Calculated properties

antifluorite Mg2Sn by PBE+D3(BJ) (remark: doubtful) => D(E) averaged from about 0.2 eV below to about 0.2 eV above EF 0.089 states/eV per atom
InAlAs2 [P3m1], (11-20) surface, 10.4 Å film by PBEsol => ionization potential 5.18 eV
HfZrN2 [P4/mmm] by PBE => heat of formation -1.72 eV/atom
θ-Al2O3 [C2/m], neutral F interstitial, 30-atom cell, Al-rich by r2SCAN+D3(BJ)-ATM (remark: doubtful: it includes the strain energy of another functional's geometry) => E_f 0.81 eV
orthorhombic SiO2 [Ima2] by PBEsol => lattice parameter along the a axis 9.821 Å, cell length b 8.645 Å, c-axis lattice parameter 5.148 Å
monoclinic InAlO3 [Cm] by r2SCAN+D3(BJ) => conduction-band effective mass 0.30 m_0
trigonal Al5InN6 [P31m] by MACE-MPA-0 (machine-learned potential) => vt (polycrystal) 4.950 km s⁻¹, Debye temperature (elastic) 728.0 K
MnP-type NiSi [Pnma], (001) surface, 5.6 Å film by r2SCAN+rVV10 => work function φ 4.47 eV [experiment: NiSi (Pnma): work function 4.84 eV]
rhombohedral AgCuAl2 [R3m] by r²SCAN => D(E) averaged from about 0.4 eV below to about 0.4 eV above EF 0.289 states/eV per atom
fluorite-type PtSn2 [Fm-3m], (111) surface plane, slab thickness = 3.8 Å by PBEsol (remark: doubtful: it includes the strain energy of another functional's geometry) => surface energy γ 0.73 J/m2
orthorhombic TiPtSi2 [Pmn21], (100) surface plane, slab thickness = 8.1 Å by r²SCAN (remark: doubtful: it includes the strain energy of another functional's geometry) => surface energy γ 1.08 J/m2
rhombohedral BiSbSeTe2 [R3m], freestanding sheet, 1 layer thick by r2SCAN+D3(BJ) (remark: doubtful: differences from other cells or methods may come from unequal k-meshes, smearings or other settings) => conduction-band effective mass 0.11 m_0
Cd2HgS3 [P3m1] by HSE06 => calculated widest DOS gap near the Fermi level EF 1.323 eV, calculated ε(lowest unoccupied) − ε(highest occupied) 1.323 eV
tetragonal NbSiAs [P4/nmm], (100) surface plane, slab thickness = 7.0 Å by PBE => average distance from each atom to its closest neighbor 2.578 Å, geometric slab thickness excluding atomic radii 5.223 Å, separation of the closest pair of atoms 2.449 Å
triclinic Mg2CdHgTe4 [P1], neutral Hg vacancy, 32 atoms per supercell by PBEsol (remark: doubtful) => total magnetic moment per cell 0.066 μB
CrCo, (110) thin film, slab thickness ca. 9 Å, Miller indices {100} referred to the underlying cubic lattice by PBEsol => D(E) averaged from about 0.2 eV below to about 0.2 eV above EF 1.309 states/eV per atom
tetragonal PtS [P42/mmc] by r²SCAN => calculated band gap 0.69 eV [experiment: optical gap 0.8 eV (tetragonal, B17, polycrystal)]
trigonal Ga12Te9Se2S [P31m] by PET-MAD-S 1.6+D3(BJ) (machine-learned potential) => volume per atom 28.5 Å³ per atom
Au, (001) surface plane, slab thickness = 22.4 Å by revPBE => D(E) averaged from about 0.2 eV below to about 0.2 eV above EF 0.269 states/eV per atom
Mn3Sn [P63/mmc] by PBEsol => volume per atom 13.2 Å³ per atom
LiCu3 [I4/mmm], neutral Li vacancy, 32-atom cell by PBE => avg. 1NN radial relaxation around the defect (+ outward, − inward) -0.042 Å, largest displacement magnitude among host-lattice atoms 0.043 Å
trigonal PbSiGe2 [P3m1], neutral Pb antisite on the Ge site (next to 3 Ge and 1 Si), 36-atom simulation cell, with respect to the elemental phases by PBE => E_f 0.49 eV
tetragonal Co2NiSi6 [I4/mmm] by PET-OMAD-S (machine-learned potential) => volume per atom 12.6 Å³ per atom
trigonal InGaSe2 [P-3m1] by PBE+D3(BJ) => volume per atom 26.9 Å³ per atom